Calculated properties

According to PET-MAD-S 1.6 (machine-learned potential), CsKMg2BiSb (space group Aem2) has a shear modulus (Hill average) of 12.46 GPa, a Young's modulus (Hill average) of 30.30 GPa, a Poisson's ratio (Hill average) of 0.216, a longitudinal speed of sound in a polycrystal of 2.828 km/s, a transverse speed of sound in a polycrystal of 1.703 km/s and an elastic Debye temperature of 170.6 K.

According to PET-OMat-S (machine-learned potential), La3Pb7 (space group Cmmm) has a shear modulus (Hill average) of 23.89 GPa, a Young's modulus (Hill average) of 60.44 GPa, a Poisson's ratio (Hill average) of 0.265, a longitudinal speed of sound in a polycrystal of 2.754 km/s, a transverse speed of sound in a polycrystal of 1.557 km/s and an elastic Debye temperature of 163.3 K.